compound	space group	system	method	E_surf [J m-2]
CePt4B	P6/mmm	(10-13) surface	DFT-r2SCAN	1.6
Pd12GaBi3	P4/mmm	(112) surface	DFT-r2SCAN	1.1
(201) AuCs4 surface	No. 65	-	r²SCAN+rVV10	0.1
MgZnSn2As4	I-4	(001) surface	DFT-r2SCAN	0.8